DFT results

Compound & Space group & Case & Theory & Remark & Surface energy per unit area [J m-2] \\
\hline
Zr3ON(10-11) & R-3 & - & r²SCAN & - & 1.88 \\
Sr2Al2O5(310) & Ima2 & - & r²SCAN+rVV10 & - & 1.41 \\
Ti5ON4 & Immm & (010) surface & r²SCAN & - & 1.39 \\
NbNi2Ir(041) & Cmcm & spin polarisation off & r²SCAN & - & 2.67 \\
Bi8MnAl7(BO3)16(001) & C2 & - & r²SCAN & - & 0.96 \\
Ho2Cu2Zn(211) & P4/mbm & - & r²SCAN & - & 1.20 \\
NbBrCl4(100) & P-1 & - & r²SCAN+rVV10 & - & 0.12 \\
SrMn7O12 & Im-3 & (110) surface & r²SCAN & - & 1.18 \\
BaOsGa3(310) & Pm-3m & - & r²SCAN & perhaps lowered by a distortion & 1.08 \\
Hf4C2N(100) & C2/m & - & r²SCAN & - & 2.55 \\
KZnScS3(130) & Cmcm & - & r²SCAN & - & 0.39 \\
TaNbC & P3m1 & (01-13) surface & r²SCAN & - & 3.04 \\
Cu2CdGeTe2S2(001) & Fmm2 & - & r²SCAN+rVV10 & - & 0.48 \\
MgGeSb2 & I-42d & (100) surface & r²SCAN+rVV10 & may be polar & 0.76 \\
FeTa2S6(001) & Cm & spin polarisation off & r²SCAN+rVV10 & - & 0.19 \\
spinel CoMn2O4(001) & - & - & r²SCAN+U+rVV10 & - & 1.21 \\